Calculated properties

| Formula | Symmetry | Theory | Ionization energy [eV] |
|---|---|---|---|
| (100)-oriented monoclinic NaZnSnSb surface | P2<sub>1</sub>, No. 4 | DFT (r2SCAN) | 4.09 |